Computed values

According to B3LYP-D4/C-PCM, H2F3⁻-mediated Si–N bond scission in the SiCN model cluster Si(CH3)3-NHSiH3 in water (3 further explicit waters, etchant at 1 mol/L, direct path with no adduct) (remark: this method missed its lab check; ωB97M-V's Si-N barriers are far below those from measured etch rates) has a free energy difference at 25 °C between the two points that fix the ωB97M-V barrier (upper minus lower) of 61.2 kJ mol⁻¹.